Within GGA-PBEsol, diffusion of the Si vacancy along the (211) twin boundary in C11b WSi2 (remark: not checked against measurements) is found to have a segregation energy of the defect from the WSi$_{2}$ lattice interior (negative = trapped at the boundary) of -1.02 eV.